DFT results

YPd$_{6}$Cu$_{6}$ in Immm, orthorhombic was studied in DFT (r2SCAN), where its rigidity modulus equals 55.5 GPa, its tensile modulus equals 149 GPa, its Poisson coefficient equals 0.34, its volumetric mass density equals 9.96 g/cm³, its bulk modulus (K) equals 159 GPa and its A$_{U}$ equals 0.15.
Within r²SCAN+rVV10, BiXeF$_{9}$ in P$\bar{1}$, triclinic is found to have a rigidity modulus of 10.6 GPa, a tensile modulus of 26.9 GPa, a Poisson coefficient of 0.26, a volumetric mass density of 5.16 g/cm³, a bulk modulus (K) of 18.1 GPa and an A$_{U}$ of 1.2. Experiment gives BiXeF9 (P-1) a density of 4.69 g/cm³ (single crystal, calculated from X-ray cell, X-ray diffraction).
Within DFT (r2SCAN), BaBiIO$_{6}$ in P312, trigonal is found to have a rigidity modulus of 22.1 GPa, a tensile modulus of 60.1 GPa, a Poisson coefficient of 0.36, a volumetric mass density of 6.01 g/cm³, a bulk modulus (K) of 62.2 GPa and an A$_{U}$ of 1.5.
Within r²SCAN+U, CuMgMn$_{4}$O$_{8}$ in P1, triclinic is found to have a rigidity modulus of 53.2 GPa, a tensile modulus of 143 GPa, a Poisson coefficient of 0.35, a volumetric mass density of 4.78 g/cm³, a bulk modulus (K) of 156 GPa and an A$_{U}$ of 1.5.